With r2SCAN+rVV10, we obtain for Au (001) on top of W₅Si₃ (101) (W5Si3 type) an ideal work of separation of 2.95 J/m^2, a min(W_sep, 2γ_metal) of 2.79 J/m^2, a θ_c of 0 degrees and an interfacial spacing d of 1.84 Å.
With r2SCAN+rVV10, we obtain for the SnTe (100)/Ba₂PdF₆ (100) interface an ideal work of separation of 0.79 J/m^2, a closest atomic contact across the interface of 2.21 Å and an interface dipole barrier of -0.62 eV.
Calculations on the Zr₂Si/AlGaN₂ (101̄0) interface with r²SCAN yield an interfacial energy of 0.11 J/m^2.
Calculations on Ir (111) on top of La₂O₃ (0001) (A-type sesquioxide type) with r2SCAN+rVV10 with HSE06 band edges yield a Schottky barrier Φ_n of 2.92 eV.